crystal, symmetry, system, method, ionization potential [eV]
SnSiO4, Cmmm, "(010) surface, 9.7 Å film", DFT-LDA, 7.31